Simulation summary

Calculations on the reactant complex of the gas-phase protolysis AlCl3 + HCOOH → Al(HCOO)Cl2 + HCl (singlet) with ωB97X-D3(BJ) yield a H–Cl separation for the bond created by the reaction of 2.02 Å and a Mayer bond order of the H–Cl bond formed in the reaction of 0.18. With ωB97X-D3(BJ), we obtain for the gas-phase transition state leading from SiCl3(CH2CH2CH3) + SiH3OH to SiCl2(OSiH3)(CH2CH2CH3) + HCl (singlet path; second reactant: a molecular model of a lone silanol, in its smallest model; surface modeled: silica) an incipient H–Cl bond distance of 1.76 Å and a BO_Mayer(H–Cl) of the forming bond of 0.34. Calculations on the reactant complex of the gas-phase protolysis TiCl4 + H2O2 → Ti(OOH)Cl3 + HCl (singlet) with ωB97X-D3(BJ) yield a H–Cl separation for the bond created by the reaction of 2.30 Å and a Mayer bond order of the H–Cl bond formed in the reaction of 0.07. Calculations on the transition state of the gas-phase protolysis RhCl(CO)2 + HCOOH → Rh(HCOO)(CO)2 + HCl (singlet path) with ωB97X-D3(BJ) yield an incipient H–Cl bond distance of 1.38 Å and a BO_Mayer(H–Cl) of the forming bond of 0.76.